{"formula": "FeAl3", "sg": "P42/mnm", "case": "(111) surface, ending in Al over 2 Al, from the bulk band edges", "xc": "r2SCAN meta-GGA", "ionization potential [eV]": 4.5}